Computed values

YFe2Co2B (Cmmm), (001) surface, slab: large / r²SCAN / E_ads of COOH (r2SCAN) -2.58 eV / E_ads of HCOO (r2SCAN) -3.29 eV / r2SCAN adsorption energy difference (COOH minus HCOO) 0.71 eV
(110)-oriented tetragonal SrAu5Zn surface (I-4m2) / r²SCAN / E_ads of COOH (r2SCAN) -1.29 eV / E_ads of HCOO (r2SCAN) -2.40 eV / r2SCAN adsorption energy difference (COOH minus HCOO) 1.111 eV
(001)-oriented CaBe2Ge2-type LaNi2As2 surface / r²SCAN / E_ads of COOH (r2SCAN) -1.81 eV / E_ads of HCOO (r2SCAN) -3.57 eV / r2SCAN adsorption energy difference (COOH minus HCOO) 1.759 eV
LaMg2Ni9 (R-3m), (02-21) surface / r²SCAN / E_ads of COOH (r2SCAN) -2.65 eV / E_ads of HCOO (r2SCAN) -3.14 eV / r2SCAN adsorption energy difference (COOH minus HCOO) 0.494 eV